Calculated properties

Within DFT (r2SCAN), In<sub>5</sub>Ni<sub>2</sub>Nb<sub>4</sub> (P2/m) is found to have a heat of formation of -0.1 eV per atom.
ordered BaAg<sub>2</sub>Sb<sub>1.5</sub>As<sub>0.5</sub> (P-4m2) was studied in r²SCAN+rVV10, where its heat of formation equals -0.6 eV per atom.
Within r²SCAN+rVV10, PaLaK<sub>2</sub>Te<sub>4</sub> (P2/m) is found to have a heat of formation of -1.4 eV per atom.
Within r²SCAN+rVV10, InYNa<sub>2</sub>Br<sub>6</sub> (R3) is found to have a heat of formation of -1.7 eV per atom.